rhombohedral Bi(11-20) slab (R-3m), d_slab = 11.5 Å | r2SCAN meta-GGA | electron work function 4.32 eV [observed: Bi (R-3m): work function = 4.31 eV (298 K, photoelectric)]